First-principles data

## Sc2GaAlN4 (010) (space group C2/m), film thickness 6.1 Å
HISS results
computed min. direct gap: 3.054 eV

## TlCrO2Cl2 (space group Pmm2)
HSE06 results
magnetic moment per atom: 0.50 μB per atom

## BaAgBi (11-20) (space group P63/mmc), film thickness 9.8 Å
HSEsol results
electron affinity: 3.05 eV

## W2N3 (space group P63/mmc), S substituting for N (3-fold site), 1 in 24
r2SCAN+rVV10 results
D(E) averaged from about 0.4 eV below to about 0.4 eV above EF: 0.315 states/eV per atom

## Nb3Mo (space group P4/mmm), Vac_Mo[0], 32-atom simulation cell
r2SCAN+rVV10 results
D(E) averaged from about 0.4 eV below to about 0.4 eV above EF: 1.093 states/eV per atom

## Ag2CuAl2 (010) (space group Imm2), film thickness 7.5 Å
LDA results
workfunction: 4.45 eV

## RuNi2Al3 (101) (space group P4/mmm), film thickness 11.2 Å
rMS-RPBEl results
workfunction: 4.33 eV

## wurtzite gallium(III) arsenide (space group P63mc), Cl_As, 1 out of 24
LDA results
remark: doubtful: it includes the strain energy of another functional's geometry
substitution energy E_sub: 1.08 eV

## SmRh (space group Pm-3m)
r2SCAN results
remark: doubtful: it includes the strain energy of another functional's geometry
ΔHf: -0.44 eV/atom

## silicon dioxide (SiO2) (space group P6322)
HSE06 results
computed widest gap in the density of states around EF: 7.341 eV
computed energy gap between occupied and unoccupied states: 7.341 eV
lab value: SiO2 (phase not stated): band gap = 9.0 eV (300 K)

## Ag10Au2AlSn3 (space group Pmm2), far pair
WC results
remark: doubtful: it includes the strain energy of another functional's geometry
pair interaction energy (negative = attractive): 0.132 eV

## In3B2P2As3 (space group Imm2)
SG4 results
computed band gap: 0.00 eV

## HfCrSi (space group Pnma)
HSE06 results
D(E) averaged from about 0.4 eV below to about 0.4 eV above EF: 0.319 states/eV per atom

## Sc9Al3N2 (space group P-3m1)
mBEEF results
D(E) averaged from about 0.4 eV below to about 0.4 eV above EF: 0.770 states/eV per atom

## MnAgIn2Se2S2 (space group Fmm2)
PBEsol+DMFT results
computed band gap: 0.00 eV

## CsCl-type IrAl
HISS results
D(E) averaged from about 0.4 eV below to about 0.4 eV above EF: 0.148 states/eV per atom

## Zr3FeN (space group Cmcm)
GAM results
D(E) averaged from about 0.4 eV below to about 0.4 eV above EF: 0.828 states/eV per atom

## titanium(II) sulfide (TiS) (space group P-6m2)
r2SCAN+D3(BJ) results
D(E) averaged from about 0.4 eV below to about 0.4 eV above EF: 0.257 states/eV per atom

## Ba2CdP2 (space group Cmc21)
r2SCAN results
conduction-band effective mass: 0.23 m0

## SrAuIn (010) (space group Pnma), film thickness 9.5 Å
MGGAC results
workfunction: 3.42 eV

## TaIr4Al5 (space group P4/mmm), Ga_Al (site 2 of 3), 1 out of 20
MS-B86bl results
D(E) averaged from about 0.4 eV below to about 0.4 eV above EF: 0.265 states/eV per atom

## Pt2Te (0001) (space group P63/mmc), film thickness 17.4 Å
HISS results
remark: doubtful: it includes the strain energy of another functional's geometry
γ_surf: 1.89 J m⁻²

## ZrNbSb (space group I4/mmm)
PBEsol results
average volume per atom: 20.6 Å³/atom

## BeAl2Te4 (space group I-4), Vac_Al[0] (site 2 of 2), 35-site supercell, all Δμ = 0 relative to the elemental phases
r2SCAN results
formation energy: 2.79 eV